DFT results

Formula & Symmetry & Method & Calculated bandgap energy [eV] \\
\hline
La2ScPt7P3 & I-4m2, #119 & hybrid DFT (HSE06) & 0.00 \\